Calculated properties

When the reaction Ru(chd)(CO)3* → Ru(CO)3* + chd* on Ru(0001) precovered with 5.0 O per nm² (1.59 nm² cell, chd: 1,3-cyclohexadiene) is calculated with optB88-vdW//rev-vdW-DF2 (remark: the same calculation in rev-vdW-DF2 missed its lab check on clean surfaces' barriers; the path may rise further; any barrier to entering the layer is left out; only an estimate, as no saddle converged), the TS energy vs. gas-phase reactant is -0.02 eV.